First-principles data

* Rb3Y(BO3)2 in P-3m1, neutral B vacancy: r2SCAN net magnetic moment of the vacancy supercell relative to the pristine supercell 1 Bohr magnetons
* Zr5C3Sb2 in R-3m: r2SCAN V/N 17.0 Å³/atom